PBE gives Mn3FeGe4 (R3, no. 146) (pressure: 6 GPa) a change in cell volume of -3.564 %.
PBE+D3(BJ) gives ReWS2Se2 (P3m1) (at 4.5 GPa) a change in cell volume of -6.284 %.
PBEsol predicts that CoCuSi4 (R-3m, no. 166) (pressure: 4 GPa) has a change in cell volume of -2.502 %.
PBE+D3(BJ) predicts that ReSTe (P-6m2) (at 6 GPa) has a change in cell volume of -9.161 %.
PBEsol predicts that Co5Ni2SiGe3 (P-6m2, no. 187) (pressure: 9 GPa) has a change in cell volume of -4.012 %.
PBE predicts that Ba2SrZr2SnO9 (P3m1) (at 8 GPa) has a change in cell volume of -4.770 %.
PBE predicts that GeSi3O8 (P-4m2, no. 115) (pressure: 3 GPa) has a change in cell volume of -2.098 %.
PBEsol predicts that Pb3Sn2O7 (I4/mmm, no. 139) (pressure: 15 GPa) has a change in cell volume of -8.348 %.